{"formula": "product complex of the gas-phase reaction Si(CH3)2(N(CH3)2)2 + B(OH)(OSiH3)2 → Si(CH3)2(N(CH3)2)(OB(OSiH3)2) + HN(CH3)2", "case": "singlet; second reactant: a molecular model of boron's hydroxyl; surface modeled: silica", "xc": "ωB97X-D3(BJ)", "entropy at 298 K and 1 bar relative to the separated reactants [J/(mol K)]": -212.7, "N-B distance (additional bond between the two reactants) [Å]": 1.67, "N-B Mayer bond order (additional bond between the two reactants)": 0.76, "total Hirshfeld charge on the first reactant's atoms [e]": 0.45}
{"formula": "reactant complex of the gas-phase protolysis Ru(C2H5)Cp(CO)2 + HCOOH → Ru(C2H5)(HCOO)(CO)2 + CpH", "case": "S = 0", "xc": "ωB97X-D3(BJ)", "entropy at 298 K and 1 bar relative to the separated reactants [J/(mol K)]": -152.6, "total Hirshfeld charge on the first reactant's atoms [e]": 0.05}
{"formula": "ligand-exchange intermediate for TiBr4(g) + AlH3(g) → TiHBr3(g) + AlH2Br(g)", "case": "singlet, both breaking and forming bonds present", "xc": "ωB97X-D3(BJ)", "entropy at 298 K and 1 bar relative to the separated reactants [J/(mol K)]": -131.5, "Ti-Al distance (additional bond between the two reactants) [Å]": 3.05, "Ti-Al Mayer bond order (additional bond between the two reactants)": 0.23, "total Hirshfeld charge on the first reactant's atoms [e]": 0.07}
{"formula": "the reactant complex of the gas-phase addition Ta((CH3)3CN)(N(CH3)2)3 + NH3 → Ta((CH3)3CNH)(N(CH3)2)3(NH2)", "case": "singlet", "xc": "ωB97X-D3(BJ)", "entropy at 298 K and 1 bar relative to the separated reactants [J/(mol K)]": -130.1, "total Hirshfeld charge on the first reactant's atoms [e]": -0.22}
{"formula": "intermediate in the insertion reaction HfCl4 + SiF2 → Hf(SiClF2)Cl3 in the gas phase", "case": "singlet, both breaking and forming bonds present", "xc": "ωB97X-D3(BJ)", "entropy at 298 K and 1 bar relative to the separated reactants [J/(mol K)]": -165.0, "Hf-F distance (shorter additional bond between the two reactants) [Å]": 2.27, "Hf-F Mayer bond order (shorter additional bond between the two reactants)": 0.29, "Hf-F distance (longer additional bond between the two reactants) [Å]": 2.28, "Hf-F Mayer bond order (longer additional bond between the two reactants)": 0.29, "total Hirshfeld charge on the first reactant's atoms [e]": -0.03}
{"formula": "reactant complex of the gas-phase insertion Pt(MeCp)(CH3)3 + SiH2 → Pt(SiH2CH3)(MeCp)(CH3)2", "case": "S = 0", "xc": "ωB97X-D3(BJ)", "entropy at 298 K and 1 bar relative to the separated reactants [J/(mol K)]": -187.6, "total Hirshfeld charge on the first reactant's atoms [e]": 0.24}
{"formula": "an intermediate of the gas-phase oxidative addition Ru(cod)(CO)2 + H2 → RuH2(cod)(CO)2", "case": "singlet, with both the old and the new bonds; cod: 1,5-cyclooctadiene", "xc": "ωB97X-D3(BJ)", "entropy at 298 K and 1 bar relative to the separated reactants [J/(mol K)]": -126.5, "total Hirshfeld charge on the first reactant's atoms [e]": 0.03}
{"formula": "the reactant complex of the gas-phase abstraction Ru(EtCp)2 + OH → Ru(cyclo[C(CHCH3)CHCHCHCH])(EtCp) + H2O", "case": "doublet", "xc": "ωB97X-D3(BJ)", "entropy at 298 K and 1 bar relative to the separated reactants [J/(mol K)]": -121.7, "total Hirshfeld charge on the first reactant's atoms [e]": 0.05, "net spin population on the first reactant's atoms": 0.01}
{"formula": "pre-reactive complex of the abstraction AlF3 + CH3 → AlF2 + CH3F in the gas phase", "case": "doublet spin state", "xc": "ωB97X-D3(BJ)", "entropy at 298 K and 1 bar relative to the separated reactants [J/(mol K)]": -116.8, "Al-C distance (additional bond between the two reactants) [Å]": 2.35, "Al-C Mayer bond order (additional bond between the two reactants)": 0.44, "total Hirshfeld charge on the first reactant's atoms [e]": -0.24, "net spin population on the first reactant's atoms": 0.19}
{"formula": "intermediate of the gas-phase ligand exchange Rh(C2H4)2(acac) + AlH3 → RhH(C2H4)2 + AlH2(acac)", "case": "singlet, with both the old and the new bonds; acac: acetylacetonate", "xc": "ωB97X-D3(BJ)", "entropy at 298 K and 1 bar relative to the separated reactants [J/(mol K)]": -134.9, "Rh-Al distance (additional bond between the two reactants) [Å]": 2.41, "Rh-Al Mayer bond order (additional bond between the two reactants)": 0.50, "Rh-H distance (additional bond between the two reactants) [Å]": 1.78, "Rh-H Mayer bond order (additional bond between the two reactants)": 0.33, "total Hirshfeld charge on the first reactant's atoms [e]": -0.04}
{"formula": "an intermediate of the gas-phase oxidative addition Ru(Me-amd)2(CO) + H2 → RuH2(Me-amd)2(CO)", "case": "singlet, with both the old and the new bonds; Me-amd: N,N'-dimethylacetamidinate", "xc": "ωB97X-D3(BJ)", "entropy at 298 K and 1 bar relative to the separated reactants [J/(mol K)]": -131.8, "total Hirshfeld charge on the first reactant's atoms [e]": -0.03}
{"formula": "ligand-exchange intermediate for WO2Cl2(g) + BH3(g) → WH(O)2Cl(g) + BH2Cl(g)", "case": "singlet, whose only reacting bonds are the old W-Cl and the new W-H, off the path", "xc": "ωB97X-D3(BJ)", "entropy at 298 K and 1 bar relative to the separated reactants [J/(mol K)]": -129.2, "O-B distance (additional bond between the two reactants) [Å]": 1.36, "O-B Mayer bond order (additional bond between the two reactants)": 1.09, "total Hirshfeld charge on the first reactant's atoms [e]": -0.08}